Calculated properties

β-CrPO4 (Cmcm); LDA+U (remark: with a gain too small to trust); twist of the spin spiral, by the generalised Bloch theorem 264 ° per nm